Calculated properties

4H-Si, +1% biaxial strain in the (11-20) plane | GGA-PBE | m$_h$* (harmonic average over directions) 0.276 m₀ | strain energy E$_s$ 2.492 meV per atom | mean in-plane stress σ$_∥$ (positive = tensile) 1.993 GPa [experiment: unstrained Si (Fd-3m): hole mass 0.55 m_e (averaged mass)]
ordered Hg$_{0.2}$Zn$_{0.8}$S (space group R3m) | WC | m$_h$* (harmonic average over directions) 0.416 m₀
GeSi$_5$C$_5$Sn (space group R3), -2% biaxial strain in the (0001) plane | MS2 | m$_h$* (harmonic average over directions) 0.613 m₀ | strain energy E$_s$ 16.19 meV per atom | mean in-plane stress σ$_∥$ (positive = tensile) -10.30 GPa
PtSnS$_4$, 2D slab, +3% uniaxial strain along a shortest lattice vector, other dimensions held | GLLB-SC | m$_h$* (harmonic average over directions) 0.578 m₀